Relaxed structures from a DFT study of these cases:
- an O vacancy with added NH near the interface of amorphous HfO2 on amorphous SiO2
- an O vacancy near the interface of amorphous HfO2 on amorphous SiO2

They can include metastable forms and reference structures, such as a clean host or a free molecule. Learned potentials proposed many of the starting structures, and made any amorphous part.

A periodic cell (HHf40NO149Si35, charge +2), relaxed in r2SCAN:
226
Lattice="11 0 0 0 11 0 0 0 24.3671" pbc="T T T"
O 6.984 3.639 0.107
Hf 7.979 7.341 0.077
Si 7.958 2.328 0.166
Hf 3.193 10.717 0.258
O 0.678 8.61 0.451
O 1.111 3.258 0.57
O 7.007 1.2 0.941
Hf 4.276 7.571 0.898
O 9.279 2.775 1.046
Hf 10.56 4.66 1.116
O 6.192 8.017 1.236
Hf 10.726 10.226 1.223
O 1.485 0.227 1.32
O 8.669 5.771 1.356
O 8.98 8.665 1.409
Hf 7.244 10.048 1.497
O 3.906 0.825 1.878
O 3.295 9.213 1.945
O 9.063 0.131 1.999
Hf 2.19 2.113 2.045
O 0.57 5.944 2.309
O 4.192 3.3 2.409
O 3.397 6.667 2.483
Hf 5.651 1.893 2.619
O 7.363 2.957 2.949
O 5.777 10.744 2.92
O 0.237 1.707 3.013
Hf 7.811 4.94 3.037
O 0.187 9.094 2.96
Hf 9.25 1.905 3.076
O 9.777 4.167 3.197
Hf 1.659 7.663 3.247
O 7.559 9.19 3.347
O 1.773 3.671 3.36
O 5.875 5.428 3.532
Hf 9.33 8.279 3.461
Hf 3.678 10.45 3.528
Hf 3.859 4.945 3.567
O 2.569 1.058 3.965
O 8.226 6.636 4.145
Hf 0.347 5.049 4.311
O 8.188 0.616 4.373
O 10.897 7.136 4.503
O 5.406 1.637 4.599
O 2.174 6.022 4.627
O 2.74 8.77 4.571
Hf 6.656 10.177 4.851
Hf 1.097 2.056 4.951
O 9.946 2.393 5.19
O 3.903 3.867 5.321
O 4.644 10.222 5.28
O 7.524 4.42 5.374
O 9.235 9.03 5.389
Hf 6.551 6.266 5.491
O 6.137 8.249 5.457
O 0.248 0.243 5.581
O 4.482 6.342 5.602
O 1.274 3.897 5.79
O 10.111 5.31 5.987
Hf 9.195 0.422 6.099
Hf 4.441 2.125 6.246
Hf 4.171 8.387 6.176
Hf 9.878 7.34 6.347
Hf 8.964 3.697 6.486
Hf 2.795 5.203 6.538
O 2.398 1.546 6.647
O 7.313 10.691 6.721
O 7.995 6.741 7.007
O 0.491 8.318 7.095
O 8.389 1.893 7.207
Hf 0.947 10.349 7.171
O 5.914 2.86 7.501
O 2.776 9.569 7.508
O 4.856 0.571 7.599
O 3.375 6.905 7.7
O 1.174 5.736 7.769
O 9.959 10.477 7.789
O 3.423 3.752 7.943
O 0.13 3.083 8.029
O 5.117 8.78 7.995
Hf 6.798 0.989 8.246
O 5.809 5.745 8.219
O 8.898 4.353 8.429
Hf 1.92 2.326 8.522
Hf 1.69 7.627 8.627
O 1.05 0.502 8.819
Hf 7.821 6.088 8.968
Hf 4.097 10.372 9.038
Hf 5.229 3.945 9.108
Hf 10.91 4.731 9.079
O 9.85 6.71 9.052
Hf 4.893 7.355 9.334
O 3.452 1.467 9.593
O 6.145 10.487 9.585
O 8.482 1.096 9.662
O 0.465 9.016 9.74
O 6.903 7.663 9.759
O 3.193 8.428 9.787
Hf 10.204 10.825 9.794
O 6.034 2.243 10.042
O 6.963 4.598 10.154
O 1.093 6.345 10.208
O 1.471 3.657 10.278
O 3.906 5.381 10.347
Hf 8.085 2.912 10.556
O 9.13 9.284 10.706
O 9.921 3.819 10.825
Hf 10.449 7.635 10.819
Hf 7.105 9.385 10.973
O 10.823 1.004 11.241
N 4.151 4.226 11.258
O 5.135 8.428 11.294
O 4.05 10.746 11.299
Hf 4.173 1.8 11.462
O 8.827 6.561 11.517
Hf 0.356 2.765 11.783
Hf 2.203 5.574 11.817
H 4.894 4.556 11.88
Si 4.236 9.418 12.237
O 7.288 10.898 12.192
O 2.378 1.891 12.436
O 7.944 2.438 12.411
O 0.712 7.062 12.452
O 5.493 1.714 12.893
O 7.263 8.144 12.876
O 2.819 9.009 12.88
O 1.055 4.421 12.989
Si 8.366 6.918 13.017
Si 7.046 1.237 13.056
O 3.424 6.264 13.201
O 5.237 9.714 13.499
O 9.617 7.619 13.775
Si 1.755 1.471 13.926
O 0.389 2.371 13.91
O 7.736 5.734 13.888
Si 0.174 7.203 14.011
O 1.39 10.914 13.957
Si 6.292 8.672 14.145
Si 2.071 9.482 14.256
O 9.583 4.027 14.434
Si 4.332 6.201 14.542
O 7.481 0.965 14.585
Si 0.215 4.199 14.559
O 4.943 4.687 14.631
O 5.507 7.339 14.577
O 0.927 8.445 14.677
O 0.359 5.855 14.818
O 2.821 1.876 15.024
Si 8.335 4.814 15.106
O 7.311 9.386 15.166
O 3.135 9.581 15.44
O 7.152 3.875 15.695
Si 7.859 10.857 15.687
O 3.525 6.448 15.928
O 0.686 3.769 16.049
Si 5.552 3.914 15.95
O 9.433 10.941 16.087
O 5.011 2.408 16.195
O 8.84 5.774 16.306
Si 3.506 1.907 16.499
O 0.524 1.285 16.973
Si 3.502 9.912 16.972
O 7.131 0.16 17.087
O 3.35 0.49 17.223
O 5.064 9.656 17.164
Si 1.029 2.819 17.304
O 4.997 4.721 17.251
Si 10.136 0.556 17.429
O 2.641 2.898 17.436
Si 4.218 6.143 17.376
O 5.402 7.178 17.703
Si 8.966 5.73 17.921
O 2.638 9.001 17.969
Si 6.277 10.207 18.05
O 9.272 1.699 18.203
O 8.925 4.215 18.433
O 10.272 6.54 18.407
O 3.103 6.396 18.517
O 10.34 10.398 18.543
O 7.709 6.383 18.637
O 7.085 8.908 18.583
O 0.332 3.253 18.699
Si 6.529 7.409 18.825
Si 9.759 3.001 19.044
Si 2.646 7.854 19.115
O 5.883 0.08 19.347
O 1.181 7.72 19.705
Si 10.669 7.212 19.822
Si 9.815 10.118 20.058
O 9.784 8.514 20.228
O 5.953 7.138 20.31
O 3.647 8.348 20.305
O 8.344 10.714 20.355
Si 6.89 0.38 20.575
O 9.505 2.842 20.642
O 7.046 1.971 20.753
O 10.479 6.115 21.017
O 10.833 10.85 21.103
Si 4.68 7.502 21.228
Si 8.185 2.764 21.578
O 3.862 6.207 21.742
O 6.196 10.798 21.909
O 7.64 4.231 21.975
O 0.993 7.482 22.516
O 5.291 8.375 22.471
Si 0.34 0.288 22.564
O 0.896 1.83 22.581
Si 10.627 6.543 22.578
O 2.492 4.07 22.791
O 5.091 4.143 22.76
Si 3.779 5.082 22.916
O 1.652 10.255 22.927
O 8.419 1.981 23.008
Si 6.034 9.7 23.046
O 9.361 7.39 23.079
Si 6.592 4.562 23.172
Si 1.854 2.766 23.511
Si 1.528 8.636 23.471
O 6.7 6.099 23.585
O 10.772 5.331 23.657
O 7.437 9.356 23.804
O 10.336 10.963 23.762
O 3.096 8.602 23.887
O 2.964 1.762 24.16
O 3.832 5.886 24.317
O 5.164 10.293 24.298

A periodic cell (HHf40NO149Si35), relaxed in r2SCAN:
226
Lattice="11 0 0 0 11 0 0 0 24.3671" pbc="T T T"
O 7.033 3.691 0.071
Si 7.987 2.371 0.185
Hf 8.042 7.353 0.155
Hf 3.319 10.762 0.215
O 1.209 3.261 0.56
O 0.807 8.729 0.577
O 7.013 1.258 0.919
Hf 4.335 7.6 0.898
O 9.305 2.797 1.075
Hf 10.599 4.608 1.151
O 6.249 8.01 1.224
O 1.642 0.267 1.266
O 9.039 8.71 1.409
Hf 10.82 10.4 1.387
O 8.721 5.819 1.481
Hf 7.26 10.084 1.481
O 3.984 0.895 1.86
O 3.451 9.282 1.866
O 9.005 0.145 1.977
Hf 2.229 2.102 2.068
O 0.649 5.868 2.284
O 4.157 3.378 2.511
O 3.442 6.706 2.468
Hf 5.651 1.955 2.683
O 0.16 1.388 2.905
O 5.834 10.796 2.92
O 7.374 3.01 2.965
O 0.2 9.132 3.008
Hf 9.238 1.88 3.107
O 9.816 4.119 3.226
Hf 7.901 4.965 3.199
Hf 1.627 7.627 3.215
O 7.542 9.139 3.306
O 1.513 3.459 3.405
Hf 9.334 8.279 3.421
Hf 3.724 10.457 3.492
O 5.978 5.499 3.613
Hf 4.006 5.085 3.666
O 2.546 1.011 3.917
Hf 0.385 4.983 4.335
O 8.34 6.659 4.319
O 8.181 0.59 4.362
O 10.918 7.097 4.414
O 2.754 8.76 4.453
O 5.364 1.692 4.617
O 2.193 5.977 4.583
Hf 6.671 10.106 4.848
Hf 1.121 1.971 4.995
O 10.001 2.321 5.169
O 4.681 10.186 5.213
O 3.879 3.88 5.311
O 9.28 9.081 5.321
O 7.642 4.415 5.431
O 6.148 8.175 5.436
O 4.487 6.284 5.564
O 0.292 0.155 5.684
Hf 6.549 6.225 5.675
O 1.276 3.872 5.821
O 10.176 5.29 6.034
Hf 9.207 0.329 6.078
Hf 4.123 8.372 6.121
Hf 9.839 7.296 6.236
Hf 4.458 2.195 6.324
O 2.431 1.639 6.61
Hf 9.075 3.611 6.569
Hf 2.76 5.154 6.58
O 7.306 10.634 6.695
O 8.38 1.822 7.149
O 8.041 6.785 7.052
O 0.474 8.037 7.135
Hf 0.844 10.077 7.234
O 2.794 9.729 7.317
O 3.141 7.03 7.423
O 4.892 0.559 7.525
O 5.927 2.884 7.56
O 9.819 10.312 7.763
O 3.432 3.689 7.935
O 5.081 8.74 7.888
O 0.013 3.033 8.016
O 1.258 5.496 8.013
O 5.818 5.757 8.073
Hf 6.772 0.976 8.228
Hf 1.839 2.247 8.495
O 8.794 4.23 8.486
O 0.927 0.445 8.708
Hf 1.677 7.392 8.8
Hf 7.781 6.03 8.944
Hf 4.026 10.339 8.933
Hf 5.123 3.993 9.212
Hf 10.831 4.631 9.226
O 9.78 6.496 9.216
Hf 4.882 7.356 9.322
O 3.368 1.318 9.506
O 8.452 1.1 9.633
O 3.175 8.498 9.639
O 0.423 8.924 9.593
O 6.089 10.438 9.591
Hf 10.1 10.78 9.736
O 6.923 7.589 9.801
O 3.705 5.817 9.884
O 6.013 2.19 9.999
O 6.874 4.624 10.19
O 1.438 3.537 10.276
Hf 7.996 2.902 10.54
O 1.016 6.255 10.477
O 9.045 9.252 10.637
O 9.866 3.698 10.88
Hf 10.392 7.656 10.88
Hf 7.04 9.338 10.987
O 10.815 0.892 11.151
N 4.126 3.721 11.212
O 3.871 10.544 11.231
O 5.102 8.289 11.285
Hf 4.171 1.639 11.406
Hf 2.566 5.111 11.484
Hf 0.294 2.608 11.871
H 4.857 4.024 11.866
O 8.95 6.615 11.878
Si 4.159 9.277 12.185
O 7.369 10.864 12.167
O 2.34 1.791 12.331
O 7.844 2.433 12.408
O 0.343 7.869 12.57
O 5.442 1.521 12.888
Si 7.016 1.173 13.029
O 1.038 4.343 12.969
O 3.461 5.967 13.029
O 7.246 8.189 12.972
O 2.897 8.704 13.01
Si 8.377 7.031 13.306
O 5.203 9.726 13.382
Si 1.809 1.401 13.846
O 0.302 1.946 13.775
O 7.688 5.835 14.141
Si 0.043 7.581 14.12
Si 6.16 8.674 14.141
O 1.871 10.833 14.052
O 9.636 4.145 14.263
O 9.438 7.769 14.294
Si 0.235 4.539 14.418
Si 4.306 6.068 14.394
O 5.359 7.319 14.444
Si 2.272 9.333 14.382
O 7.454 0.928 14.569
O 5.045 4.625 14.591
O 0.415 6.12 14.654
O 2.788 2.137 14.879
O 0.959 8.604 14.956
Si 8.393 4.752 15.131
O 7.044 9.396 15.286
O 3.383 9.305 15.554
O 7.209 3.799 15.73
Si 7.665 10.861 15.741
O 0.697 3.872 15.815
O 3.464 6.302 15.775
Si 5.594 3.907 15.951
O 4.941 2.449 16.244
O 9.212 10.897 16.253
Si 3.393 1.994 16.369
O 9.104 5.465 16.395
O 3.107 0.514 16.919
O 0.314 1.425 16.851
Si 3.364 9.939 17.038
O 6.833 0.289 17.052
Si 0.898 2.942 17.114
O 5.069 4.811 17.211
Si 4.216 6.204 17.218
O 2.503 2.927 17.354
O 5.349 7.336 17.449
Si 10.014 0.647 17.455
O 4.783 9.816 17.715
Si 8.95 5.718 17.974
O 2.368 9.087 17.981
O 9.154 1.799 18.239
Si 6.175 10.38 18.192
O 7.657 6.572 18.264
O 3.12 6.495 18.375
O 0.17 3.46 18.473
O 10.234 6.527 18.508
Si 6.461 7.536 18.607
O 7.033 9.052 18.553
O 10.387 10.571 18.611
O 8.721 4.329 18.757
Si 9.695 3.094 19.064
Si 2.605 7.892 19.061
O 5.966 0.274 19.5
O 1.222 7.607 19.776
Si 10.681 7.218 19.892
O 5.904 7.137 20.078
Si 9.888 10.19 20.112
O 3.648 8.401 20.209
O 9.86 8.58 20.226
O 8.412 10.763 20.426
Si 7.013 0.515 20.688
O 9.677 2.863 20.681
O 7.203 2.102 20.804
O 10.479 6.155 21.106
Si 4.72 7.564 21.097
O 10.893 10.875 21.187
Si 8.36 2.858 21.635
O 3.931 6.283 21.693
O 7.816 4.331 22.007
O 6.331 10.969 22.036
O 5.407 8.492 22.258
Si 0.418 0.327 22.641
O 0.98 1.866 22.593
O 1.026 7.504 22.635
O 5.202 4.229 22.656
Si 10.66 6.571 22.666
O 2.59 4.112 22.767
Si 3.873 5.143 22.863
O 8.544 2.047 23.045
Si 6.141 9.725 23.016
O 1.724 10.282 22.957
Si 6.688 4.634 23.145
O 9.417 7.442 23.149
Si 1.971 2.798 23.5
O 6.77 6.165 23.564
Si 1.588 8.679 23.556
O 10.774 5.322 23.701
O 3.188 8.616 23.844
O 7.513 9.338 23.786
O 10.44 0.031 23.864
O 3.106 1.789 24.075
O 3.925 5.92 24.272
O 5.274 10.256 24.299

A periodic cell (HHf40NO149Si35, charge +5, net moment 1 μB), relaxed in r2SCAN:
226
Lattice="11 0 0 0 11 0 0 0 24.3671" pbc="T T T"
Hf 7.963 7.346 0.048
Si 7.916 2.351 0.108
O 6.899 3.634 0.108
Hf 3.153 10.743 0.195
O 0.649 8.625 0.432
O 1.086 3.27 0.564
Hf 4.299 7.634 0.788
O 6.978 1.207 0.904
O 9.246 2.794 0.989
Hf 10.556 4.687 1.048
Hf 10.714 10.242 1.192
O 1.485 0.244 1.332
O 8.683 5.755 1.304
O 6.209 8.065 1.264
O 8.966 8.657 1.417
Hf 7.214 10.025 1.457
O 3.888 0.858 1.833
O 3.232 9.221 1.922
O 9.04 0.145 1.956
Hf 2.173 2.133 1.993
O 0.562 5.985 2.275
O 4.208 3.355 2.368
O 3.453 6.712 2.4
Hf 5.655 1.929 2.486
O 7.363 2.978 2.909
O 0.199 9.11 2.939
O 5.738 10.74 2.867
O 0.226 1.679 3.02
Hf 9.253 1.905 2.981
Hf 7.835 4.954 2.967
Hf 1.717 7.705 3.134
O 9.784 4.142 3.192
O 1.694 3.633 3.358
Hf 9.35 8.331 3.45
O 7.607 9.292 3.38
Hf 3.979 5.043 3.48
O 5.937 5.526 3.466
Hf 3.671 10.482 3.473
O 2.691 1.167 4.007
O 8.264 6.68 4.079
Hf 0.376 5.081 4.23
O 8.298 0.655 4.381
O 5.596 1.613 4.521
O 2.249 6.021 4.512
O 10.985 7.181 4.519
O 2.819 8.773 4.521
Hf 6.63 10.34 4.771
Hf 1.127 2.131 4.896
O 3.934 3.851 5.231
O 9.966 2.299 5.338
O 7.446 4.456 5.34
O 4.6 10.373 5.318
O 0.414 0.18 5.437
O 6.164 8.38 5.448
O 9.356 9.142 5.433
O 4.555 6.374 5.518
Hf 6.654 6.381 5.454
O 1.278 3.95 5.812
O 10.04 5.242 5.822
Hf 9.399 0.183 5.984
Hf 4.479 2.096 6.042
Hf 4.203 8.427 6.099
Hf 8.914 3.689 6.332
Hf 10.111 7.331 6.349
Hf 2.855 5.258 6.402
O 7.389 10.858 6.622
O 2.383 1.583 6.661
O 8.177 6.831 6.936
O 0.409 8.689 7.134
Hf 1.288 10.704 7.135
O 5.95 2.793 7.372
O 1 6.092 7.39
O 2.771 9.41 7.462
O 3.397 6.937 7.62
O 4.587 0.777 7.818
O 8.496 2.084 7.785
O 3.598 3.936 7.846
O 10.447 0.064 7.857
O 5.979 5.839 8.04
O 5.089 8.956 7.992
Hf 6.708 0.847 8.214
O 9.287 4.466 8.235
Hf 1.653 7.779 8.454
O 0.86 3.171 8.577
Hf 2.589 2.328 8.669
Hf 0.161 4.955 8.946
Hf 8.001 6.238 8.915
O 2.12 0.383 9.026
Hf 5.475 3.983 8.967
O 9.977 6.861 9.027
Hf 3.913 10.254 9.099
Hf 5.01 7.302 9.171
O 8.175 10.588 9.263
Hf 8.697 2.962 9.612
O 7.019 7.809 9.582
O 7.293 4.543 9.788
Hf 10.094 10.647 9.787
O 5.812 10.818 9.807
O 6.8 2.171 9.881
O 3.145 8.262 9.891
O 0.481 9.02 9.851
O 4.26 2.594 10.018
O 1.291 6.323 10.028
O 4.272 5.763 10.29
O 9.956 1.506 10.447
O 10.252 4.077 10.648
N 2.363 3.559 10.756
Hf 7.244 9.499 10.774
Hf 10.47 7.585 10.925
O 5.24 8.567 11.095
O 9.266 9.234 11.089
Hf 5.394 1.403 11.298
O 8.703 6.475 11.296
O 3.921 10.799 11.314
Hf 2.857 6.728 11.457
O 2.439 4.254 11.671
O 7.156 0.179 12.018
Si 4.354 9.464 12.123
Hf 10.639 2.75 12.187
O 1.232 1.607 12.373
O 0.899 6.937 12.351
O 3.02 8.648 12.644
O 6.345 2.39 12.723
O 3.847 1.928 12.797
Si 8.323 6.845 12.836
O 7.27 8.121 12.765
O 8.967 2.069 12.877
Si 7.541 1.379 13.136
O 3.478 6.196 13.219
O 9.735 7.565 13.286
H 4.298 2.542 13.407
O 5.288 9.692 13.429
Si 2.39 1.379 13.456
O 0.423 3.93 13.535
O 2.397 10.804 13.717
Si 0.24 7.25 13.84
O 7.853 5.727 13.876
Si 6.321 8.586 14.078
Si 2.356 9.269 14.093
O 0.895 8.647 14.285
O 5.551 7.253 14.504
O 7.425 0.805 14.612
O 4.869 4.591 14.623
Si 4.355 6.128 14.564
O 2.424 2.111 14.88
O 0.278 6.103 14.926
Si 0.019 4.482 14.997
O 9.454 4.097 15.107
O 7.325 9.257 15.13
Si 8.128 4.964 15.332
O 3.262 8.976 15.357
Si 7.811 10.714 15.732
O 6.985 3.936 15.814
O 4.818 2.288 15.948
Si 5.382 3.81 15.97
O 3.584 6.39 15.959
O 9.371 10.854 16.116
Si 3.295 1.799 16.252
O 0.743 3.934 16.3
O 8.433 6.09 16.452
O 3.186 0.243 16.575
Si 3.451 9.688 16.818
O 0.368 1.324 16.895
O 7.029 0.004 17.092
O 4.757 4.507 17.294
O 4.963 9.505 17.266
Si 10.036 0.564 17.435
Si 0.99 2.756 17.393
Si 4.214 6.035 17.426
O 2.596 2.603 17.457
O 5.543 6.897 17.719
O 2.508 8.982 17.9
Si 8.895 5.829 17.999
Si 6.193 10.085 18.11
O 9.149 1.709 18.186
O 9.042 4.254 18.231
O 10.233 6.652 18.353
O 3.117 6.434 18.538
O 10.28 10.435 18.564
O 7.016 8.804 18.652
O 0.311 3.107 18.814
Si 6.521 7.288 18.94
Si 9.693 3.01 19.002
O 7.772 6.316 19.02
Si 2.597 7.884 19.096
O 5.805 0.022 19.359
O 1.15 7.737 19.714
Si 10.629 7.264 19.799
Si 9.743 10.151 20.07
O 3.597 8.424 20.277
O 9.75 8.551 20.258
O 5.829 7.085 20.375
O 8.265 10.733 20.365
Si 6.805 0.388 20.574
O 9.351 2.94 20.582
O 6.921 1.985 20.74
O 10.441 6.129 20.965
O 10.753 10.901 21.107
Si 4.562 7.538 21.236
Si 8.058 2.811 21.534
O 3.698 6.272 21.743
O 6.117 10.814 21.924
O 7.526 4.269 21.983
Si 0.276 0.336 22.549
Si 10.598 6.549 22.519
O 0.941 7.516 22.482
O 5.218 8.368 22.508
O 0.83 1.873 22.568
O 2.409 4.112 22.778
O 4.995 4.202 22.758
Si 3.68 5.135 22.897
O 1.59 10.3 22.919
O 8.35 2.014 22.954
Si 5.993 9.696 23.037
O 9.322 7.366 23.052
Si 6.494 4.591 23.188
Si 1.474 8.668 23.431
Si 1.805 2.795 23.476
O 10.773 5.34 23.607
O 6.614 6.114 23.666
O 10.295 0.014 23.771
O 3.045 8.659 23.844
O 7.413 9.354 23.775
O 2.918 1.788 24.131
O 3.757 5.94 24.3
O 5.136 10.248 24.333

A periodic cell (HHf40NO149Si35, charge +4, net moment 2 μB), relaxed in r2SCAN:
226
Lattice="11 0 0 0 11 0 0 0 24.3671" pbc="T T T"
Si 7.914 2.344 0.127
O 6.906 3.633 0.107
Hf 7.966 7.342 0.074
Hf 3.165 10.746 0.202
O 0.649 8.632 0.443
O 1.09 3.27 0.563
Hf 4.297 7.633 0.799
O 6.975 1.208 0.923
O 9.245 2.787 1
Hf 10.546 4.672 1.064
Hf 10.718 10.248 1.219
O 1.494 0.24 1.327
O 8.674 5.754 1.332
O 6.208 8.057 1.262
O 8.966 8.654 1.434
Hf 7.221 10.032 1.476
O 3.899 0.858 1.834
O 3.249 9.224 1.914
O 9.034 0.142 1.965
Hf 2.178 2.128 2.003
O 0.557 5.976 2.269
O 4.208 3.353 2.395
O 3.451 6.708 2.401
Hf 5.653 1.929 2.534
O 7.362 2.979 2.93
O 0.194 9.106 2.948
O 5.748 10.746 2.882
O 0.22 1.661 3.011
Hf 9.251 1.903 3.007
Hf 7.834 4.96 3.014
Hf 1.706 7.695 3.144
O 9.787 4.131 3.193
O 1.682 3.623 3.349
O 7.595 9.272 3.39
Hf 3.985 5.05 3.508
O 5.939 5.515 3.493
Hf 9.344 8.316 3.476
Hf 3.671 10.476 3.476
O 2.666 1.147 3.984
O 8.263 6.672 4.119
Hf 0.375 5.072 4.228
O 8.288 0.644 4.385
O 2.239 6.024 4.507
O 10.987 7.175 4.52
O 2.805 8.767 4.514
O 5.554 1.612 4.56
Hf 6.628 10.313 4.796
Hf 1.129 2.124 4.904
O 3.918 3.866 5.25
O 9.967 2.289 5.32
O 4.605 10.324 5.294
O 0.422 0.177 5.439
O 7.466 4.441 5.365
O 9.362 9.137 5.432
O 4.538 6.367 5.509
Hf 6.647 6.354 5.537
O 6.172 8.35 5.474
O 1.275 3.954 5.786
O 10.049 5.237 5.818
Hf 9.404 0.159 5.981
Hf 4.461 2.121 6.105
Hf 4.195 8.411 6.096
Hf 8.943 3.678 6.356
Hf 2.828 5.262 6.411
Hf 10.141 7.299 6.375
O 7.402 10.845 6.631
O 2.388 1.591 6.662
O 8.205 6.843 6.947
O 0.42 8.691 7.127
Hf 1.3 10.727 7.144
O 5.897 2.82 7.418
O 0.98 6.083 7.408
O 2.775 9.424 7.462
O 3.383 6.943 7.603
O 10.443 0.062 7.847
O 4.642 0.704 7.752
O 8.473 2.1 7.778
O 3.52 3.948 7.877
O 5.995 5.869 7.977
O 5.09 8.95 7.975
Hf 6.707 0.863 8.211
O 9.272 4.485 8.248
O 0.695 3.124 8.382
Hf 1.655 7.782 8.456
Hf 2.467 2.414 8.763
Hf 8.012 6.232 8.917
O 2.133 0.421 9.018
Hf 5.406 4.016 9.033
Hf 0.183 4.904 9.021
O 9.984 6.859 9.032
Hf 3.921 10.28 9.073
Hf 5.035 7.324 9.162
O 8.179 10.603 9.264
Hf 8.663 2.98 9.618
O 7.04 7.819 9.572
O 7.246 4.563 9.794
O 0.491 9.052 9.837
Hf 10.098 10.664 9.78
O 5.813 10.822 9.802
O 6.795 2.17 9.896
O 3.171 8.219 9.891
O 4.234 2.562 10
O 1.266 6.387 10.022
O 4.334 5.71 10.221
O 9.996 1.535 10.4
N 1.838 3.76 10.598
O 10.124 4.124 10.651
Hf 7.257 9.511 10.77
Hf 10.491 7.601 10.909
O 5.266 8.555 11.083
O 9.278 9.249 11.088
Hf 5.367 1.41 11.281
O 8.722 6.496 11.311
O 3.911 10.778 11.294
Hf 2.861 6.603 11.436
O 2.395 4.382 11.495
O 7.177 0.185 12.007
Hf 10.697 2.777 12.119
Si 4.345 9.437 12.093
O 0.898 6.928 12.349
O 1.229 1.557 12.37
O 3.027 8.616 12.637
O 6.347 2.399 12.7
O 3.842 1.918 12.791
O 8.988 2.119 12.79
Si 8.341 6.86 12.847
O 7.28 8.128 12.77
Si 7.572 1.412 13.086
O 3.5 6.178 13.22
O 9.741 7.582 13.323
Si 2.392 1.361 13.445
H 4.266 2.579 13.369
O 5.281 9.689 13.401
O 0.43 3.904 13.536
O 2.428 10.787 13.724
Si 0.252 7.243 13.837
O 7.863 5.739 13.888
Si 6.317 8.598 14.062
Si 2.382 9.247 14.079
O 0.921 8.629 14.296
O 5.559 7.262 14.506
O 7.501 0.849 14.576
O 4.89 4.592 14.633
Si 4.371 6.127 14.563
O 2.425 2.095 14.875
O 0.287 6.087 14.919
Si 0.022 4.468 14.986
O 9.457 4.088 15.11
O 7.305 9.292 15.116
Si 8.138 4.963 15.333
O 3.279 8.966 15.358
Si 7.803 10.746 15.706
O 6.997 3.936 15.83
O 4.82 2.288 15.956
Si 5.393 3.807 15.977
O 3.601 6.386 15.962
O 9.353 10.835 16.148
Si 3.296 1.793 16.243
O 0.739 3.926 16.3
O 8.451 6.078 16.465
O 3.195 0.238 16.58
Si 3.449 9.68 16.816
O 0.36 1.316 16.896
O 6.975 0.052 17.04
O 4.769 4.505 17.304
O 4.951 9.492 17.295
Si 10.034 0.554 17.447
Si 0.987 2.748 17.387
Si 4.239 6.039 17.424
O 2.593 2.593 17.451
O 5.577 6.893 17.701
O 2.498 8.98 17.901
Si 8.906 5.818 18.012
Si 6.201 10.103 18.081
O 9.147 1.696 18.203
O 9.027 4.244 18.265
O 10.256 6.623 18.369
O 3.154 6.446 18.544
O 7.059 8.826 18.586
O 10.3 10.433 18.579
O 0.311 3.099 18.811
Si 6.549 7.32 18.914
Si 9.696 2.998 19.017
O 7.793 6.341 19.026
Si 2.608 7.887 19.1
O 5.83 0.016 19.353
O 1.167 7.711 19.723
Si 10.644 7.246 19.813
Si 9.761 10.141 20.081
O 5.848 7.158 20.349
O 3.592 8.437 20.289
O 9.77 8.54 20.26
O 8.279 10.713 20.373
Si 6.821 0.373 20.576
O 9.368 2.918 20.601
O 6.939 1.97 20.744
O 10.446 6.122 20.985
O 10.76 10.896 21.123
Si 4.577 7.553 21.232
Si 8.07 2.795 21.549
O 3.735 6.264 21.721
O 6.126 10.798 21.92
O 7.535 4.256 21.98
Si 10.596 6.549 22.541
O 0.943 7.513 22.499
O 5.226 8.365 22.515
Si 0.283 0.335 22.566
O 0.836 1.873 22.572
O 2.42 4.112 22.773
O 5.007 4.198 22.756
Si 3.694 5.136 22.889
O 1.596 10.299 22.923
O 8.349 2.001 22.97
Si 6.005 9.691 23.047
O 9.323 7.373 23.067
Si 6.506 4.587 23.189
Si 1.476 8.67 23.444
Si 1.813 2.798 23.48
O 10.76 5.334 23.62
O 6.633 6.111 23.656
O 10.303 0.015 23.787
O 3.048 8.658 23.845
O 7.422 9.354 23.787
O 2.928 1.789 24.126
O 3.762 5.947 24.285
O 5.145 10.252 24.332
